At the r²SCAN level, BaRe2O8 in Fddd shows a total magnetic moment per atom of 0.00 μB per atom.
According to r²SCAN+rVV10, rucklidgeite (PbBi2Te4) has an average volume per atom of 34.6 Å³/atom.
At the r²SCAN level, Ag2Zn2GeSiTe6 in P1 shows a total magnetic moment per atom of 0.00 μB per atom.
At the r²SCAN level, GdB3O6 in R3c shows a maximum atomic magnetic moment μ_max of 6.86 μ_B, a magnetization of 0.00 T and a lowest energy among non-FM spin configurations, referenced to FM of -1.4 meV per magnetic atom.